Crystal	Symmetry	Case	Theory	Theoretical electronic band gap [eV]	lab value
MgHgS$_2$	C2/m, no. 12	on the lattice of MgHgSe2	GW (G₀W₀@PBEsol)	2.59	-
CsBeSb	P$\bar{6}$m2, no. 187	-	r2SCAN	0.95	-
Ag$_2$MgSnS$_3$Se	Cm, no. 8	-	evGW0@r2SCAN	1.64	-
Cs$_3$KAg$_2$P$_2$	Pm, no. 6	-	HSE06	1.61	-
Zr$_6$CdAg	Pm$\bar{3}$, no. 200	-	HSE06	0.00	-
PbAl$_4$Sb$_4$S	R3m, no. 160	-	HISS	1.19	-
InAlS$_3$	R3m, no. 160	+2.25% biaxial strain in the (0001) plane	r2SCAN+D3(BJ)	2.25	-
Ca$_3$CdF$_4$Cl$_4$	Pm, no. 6	-	LC-ωPBE	11.25	-
CaSbS$_2$Br	C2/m, no. 12	-	DD-RSH-CAM	2.57	-
Pd$_4$Se	P$\bar{4}$2$_1$c, no. 114	-3% biaxial strain in the (001) plane	PBEsol+DMFT	0.00	unstrained Pd4Se (P-421c): band gap 0 eV (a metal, no gap)
LiAl$_2$NbO$_6$	R3, no. 146	-	evGW@r2SCAN	6.58	-
CaMgSe$_2$	R3m, no. 160	-	AM05	2.24	-
Ni$_2$AuGa	P4/mmm, no. 123	-2.4% biaxial strain in the (001) plane	HSE06	0.00	-
P2O5	Fdd2	-	PBEsol	5.46	P2O5 (amorphous): optical gap 8.6 eV (UV absorption edge)
LaCu$_2$P$_2$	P$\bar{3}$m1, no. 164	-	HSE06	0.00	-
SrSnSSe	P4/mmm, no. 123	-	HSE06	0.41	-
TaB	Cmcm	+1.5% uniaxial strain along [001], other dimensions held	PBEsol	0.00	unstrained TaB (Cmcm): band gap 0 eV (a metal, no gap)
Ga3Al2P3Sb2	Imm2	-1% biaxial strain in the (001) plane	HSE06	0.94	-
CsNa$_2$Bi	Fm$\bar{3}$m, no. 225	on the lattice of CsNa2Sb	PBE0-1/3	1.72	-
InSc$_3$O$_6$	R$\bar{3}$, no. 148	-	ωB97X	10.73	-
K$_3$NbS$_4$	I$\bar{4}$3m, no. 217	on the lattice of Tl3NbS4	HSE06	3.14	-
Li$_2$AlGaI$_8$	C2, no. 5	+0.75% uniaxial strain along [001]	optB88-vdW	2.68	-
PbCdSe$_2$	R3m, no. 160	-	r2SCAN+rVV10	1.33	-
As2GaN3	P3m1	-	r2SCAN	0.15	-